Task: estimate the r2SCAN+rVV10 result for AlN(10-10), with one NH2 on each top Al and one H on each top N, after replacing 6.5 NH2 per nm² by Cl (0.93 nm² cell) (remark: from a provisional projection).
Answer: Cl-Al ICOHP (avg.), added Cl attached to 1 Al -7.45 eV and mean Cl-Al bond order (ICOBI) for added Cl bonded to 1 Al 0.86

Task: estimate the r2SCAN+rVV10 result for a rearranged form of amorphous Al2O3 with OH, after adsorbing 7.2 HCl per nm² (1.11 nm² cell) (remark: a rebuilt layer, which a real surface needn't reach; from a provisional projection; one patch of a glass that a learned potential made).
Answer: Cl-Al ICOHP (avg.), added Cl attached to 1 Al -5.89 eV and mean Cl-Al bond order (ICOBI) for added Cl bonded to 1 Al 0.68